DFT results

r2SCAN meta-GGA predicts that ScTaO$_4$ (No. 1) has a calculated energy band gap of 3.76 eV. HSE06 hybrid DFT predicts that CaBi$_2$O$_4$ (No. 227) has a calculated energy band gap of 2.72 eV. HSE06 hybrid DFT predicts that Sn$_2$VMo$_2$Se$_{10}$ (No. 164) has a calculated energy band gap of 0.00 eV. RS-DDH predicts that SF6 (Im-3m) (at 6 GPa) has a calculated energy band gap of 13.26 eV. r2SCAN meta-GGA predicts that SrSiCl$_6$ (No. 225) (in the unit cell of BaSiCl$_6$) has a calculated energy band gap of 2.98 eV. HSE06 hybrid DFT predicts that Sc$_4$SbTe$_3$ (No. 47) has a calculated energy band gap of 0.00 eV. r2SCAN meta-GGA gives Ni$_7$GaAs$_2$ (No. 139) ((001)-plane biaxial strain: +1%) a calculated energy band gap of 0.00 eV. HSE06+D3(BJ) gives W$_3$ZrS$_6$Te$_2$ (No. 44) (-1% [001] uniaxial strain) a calculated energy band gap of 0.00 eV. HSE06 hybrid DFT predicts that ZrScTi$_2$V$_2$Ru$_2$ (No. 115) has a calculated energy band gap of 0.00 eV. HSE06+D3 predicts that C$_2$H$_{12}$Ga$_2$N$_2$ (No. 14) (under 2 GPa) has a calculated energy band gap of 5.93 eV. HSE06 hybrid DFT gives In3Ga4BSb8 (P3m1) a calculated energy band gap of 0.00 eV. HSE06 hybrid DFT predicts that Pb4STe3 (P4/mmm) (+1% uniaxial strain along [001]) has a calculated energy band gap of 0.58 eV.